Computed values

cubic SnBeLi$_{2}$ [#216] by SevenNet-0 (machine-learned potential) -> bulk modulus 66 GPa
tetragonal Ca$_{2}$GeO$_{4}$ (calcium orthogermanate) [#139], under 16 GPa by GGA-PBEsol -> bulk modulus 219 GPa